InGaZnO$_4$ (space group P2/m, no. 10), ($\mathrm{Al_{Ga}}$ + $\mathrm{Va_{Ga}}$) complex, Ga and Zn ordered in rows, charge -3, C1 symmetry, local vibrational mode: the 2nd highest of 2 found about its light atoms, mostly of atoms other than the defect's Al | RPBE at r2SCAN's lattice (remark: its lab check passed, but had no case like this; may lie within the host's longitudinal optical band) | harmonic wavenumber: 694 cm-1